DFT results

At the r2SCAN level, an O atom (bonded to 3 In and 1 Ga; 2.62 Å from the defect) at an O vacancy holding one H (charge +1; as H on metal; the missing O was bonded to 2 In and 1 Ga; nearest metals Ga at 1.8 Å, In at 2.3 Å, In at 2.4 Å, Ga at 3.3 Å and In at 3.4 Å) in InGaZnO₄ (amorphous, low density, 5.24 g/cm³) (remark: not checked against measurements; a learned potential made the glass; without the cell's charged background, about 0.2 eV higher per unit of positive charge; with the core hole its sign may differ) shows an O 1s binding energy shift in the initial-state approximation, relative to the O mean in the pristine film of 0.70 eV and an initial-state O 1s core-level shift (CLS) from the same atom's binding energy in the pristine structure of 0.58 eV.